Simulation summary

cubic Si (Fd-3m), V interstitial at the perfect 60° dislocation, Burgers vector 1/2⟨110⟩, line along ⟨110⟩, glide plane (111), core structure: glide set, with a 5/7 ring and its core atoms paired along the line, one defect per 15.4 Å of line by dielectric-dependent r²SCAN hybrid on r²SCAN geometries (remark: the same calculation in r2SCAN missed its lab check) → defect–dislocation interaction energy at defect charge q = +1, with attraction counted as positive 0.37 eV
W (Im-3m), Ti on W's site at the ⟨100⟩ edge dislocation, Burgers vector ⟨100⟩, line along ⟨011⟩, glide plane (011), one defect per 8.9 Å of line by r²SCAN on PBEsol geometries (remark: this method missed its lab check) → Eb to the dislocation, positive if attractive 0.28 eV
cubic BAs (F-43m), substitutional In on the B site at the B-core 30° Shockley partial, Burgers vector 1/6⟨112⟩, line along ⟨110⟩, glide plane (111), core structure: glide set, with its core atoms paired along the line, one defect per 13.5 Å of line by r²SCAN (remark: this method missed its lab check in Si) → segregation energy to the dislocation with EF at VBM + 0.11 eV, sign chosen so that positive means attraction 1.13 eV, segregation energy to the dislocation with EF at VBM + 0.7 eV, sign chosen so that positive means attraction 1.13 eV
cubic SiC (F-43m), N substituting for Si at the C core of the Lomer edge dislocation, Burgers vector 1/2⟨110⟩, line along ⟨110⟩, glide plane (001), core structure: 5/7 ring, one defect per 12.3 Å of line by dielectric-dependent r²SCAN hybrid on r²SCAN geometries (remark: the same calculation in r2SCAN missed its lab check in Si; the crystal between the cell's cores is strongly sheared) → defect–dislocation interaction energy at defect charge q = +1, with attraction counted as positive 2.62 eV
GaAs (F-43m), Ge on Ga's site at the perfect screw dislocation, Burgers vector 1/2⟨110⟩, line along ⟨110⟩, core structure: glide set, reconstructed with a double period, one defect per 16.0 Å of line by dielectric-dependent r²SCAN hybrid on r²SCAN geometries (remark: the same calculation in r2SCAN missed its lab check in Si) → defect–dislocation interaction energy at defect charge q = +1, with attraction counted as positive 0.41 eV
CdTe (F-43m), interstitial Na at the Te core of the 30° Shockley partial, Burgers vector 1/6⟨112⟩, line along ⟨110⟩, glide plane (111), lowest core structure found, one defect per 18.5 Å of line by r²SCAN (remark: this method missed its lab check in Si; includes the potential of a charged line, which depends on the cell) → segregation energy to the dislocation with EF at VBM + 0.51 eV, sign chosen so that positive means attraction 0.79 eV, segregation energy to the dislocation with EF at VBM + 1.12 eV, sign chosen so that positive means attraction 0.79 eV
AlSb (F-43m), Mg on Al's site at the Al core of the 30° Shockley partial, Burgers vector 1/6⟨112⟩, line along ⟨110⟩, glide plane (111), core structure: glide set, with its core atoms paired along the line, one defect per 17.5 Å of line by r²SCAN (remark: this method missed its lab check in Si; includes the potential of a charged line, which depends on the cell) → defect–dislocation interaction energy at defect charge q = -1, with attraction counted as positive 0.14 eV
hexagonal GaN (P63mc), Na_Ga at an a-type edge threading dislocation, Burgers vector 1/3⟨11-20⟩, line along [0001], glide plane (1-100), core structure: 5/7 ring, one defect per 10.4 Å of line by r²SCAN (remark: this method missed its lab check in Si) → E_bind to the dislocation, positive when bound, EF at 51% of Eg from the valence band maximum, q_core = +1 and q_bulk = -2 2.17 eV, defect–dislocation interaction energy at defect charge q = +1, with attraction counted as positive 4.36 eV, defect–dislocation interaction energy at defect charge q = 0, with attraction counted as positive 3.23 eV, defect–dislocation interaction energy at defect charge q = -2, with attraction counted as positive 1.80 eV
cubic AlAs (F-43m), As-site Si at the 90° Al-core Shockley partial, Burgers vector 1/6⟨112⟩, line along ⟨110⟩, glide plane (111), core structure: glide set, with the double-period reconstruction, one defect per 16.1 Å of line by HSE06 on r²SCAN geometries (remark: the same calculation in r2SCAN missed its lab check in Si; includes the potential of a charged line, which depends on the cell) → segregation energy to the dislocation with EF at VBM + 0.94 eV, sign chosen so that positive means attraction 1.01 eV, segregation energy to the dislocation with EF at VBM + 1.68 eV, sign chosen so that positive means attraction 0.07 eV
cubic GaSb (F-43m), Ga-site Cd at the 90° Sb-core Shockley partial, Burgers vector 1/6⟨112⟩, line along ⟨110⟩, glide plane (111), core structure: glide set, with the double-period reconstruction, one defect per 17.3 Å of line by HSE06 on r²SCAN geometries (remark: the same calculation in r2SCAN missed its lab check in Si; includes the potential of a charged line, which depends on the cell; an electronic state is unsure) → defect–dislocation interaction energy at defect charge q = -1, with attraction counted as positive 0.62 eV
cubic InP (F-43m), S substituting for P at the In core of the Lomer edge dislocation, Burgers vector 1/2⟨110⟩, line along ⟨110⟩, glide plane (001), core structure: 5/7 ring, one defect per 16.7 Å of line by dielectric-dependent r²SCAN hybrid on r²SCAN geometries (remark: the same calculation in r2SCAN missed its lab check in Si; includes the potential of a charged line, which depends on the cell; the crystal between the cell's cores is strongly sheared) → defect–dislocation interaction energy at defect charge q = +1, with attraction counted as positive 0.88 eV
cubic ZnTe (F-43m), interstitial H at the core of the 30° Shockley partial dislocation with Zn core atoms, Burgers vector 1/6⟨112⟩, line along ⟨110⟩, glide plane (111), core structure: glide set, unreconstructed, one defect per 17.3 Å of line by r²SCAN (remark: this method missed its lab check in Si; includes the potential of a charged line, which depends on the cell) → segregation energy to the dislocation with EF at VBM + 0.44 eV, sign chosen so that positive means attraction 1.22 eV, segregation energy to the dislocation with EF at VBM + 1.04 eV, sign chosen so that positive means attraction 1.99 eV